First-principles data

r2SCAN gives an In substitutional on Sn ($\mathrm{In_{Sn}}$) in tetragonal ordered Sn$_{0.25}$Ge$_{0.75}$ (space group I$\bar{4}$2d) (1 in 8) a lattice parameter a of 5.905 Å, a c of 11.77 Å, an avg. dopant–NN distance (4 neighbors) of 2.619 Å and a relative change in volume per atom of -0.080 %.